{"compound": "AgZn4Ga4", "space_group": "I4/mmm", "method": "DFT-r2SCAN", "partial DOS of Ag 4d states at EF per eV and Ag atom": 0.056, "partial DOS of Zn 3d states at EF per eV and Zn atom": 0.008, "partial DOS of Ga 4s states at EF per eV and Ga atom": 0.12, "partial DOS of Ga 4p states at EF per eV and Ga atom": 0.28}
{"compound": "TiNb3Ga2", "space_group": "Cmmm", "method": "DFT-r2SCAN", "g(EF) [per eV per atom]": 0.63}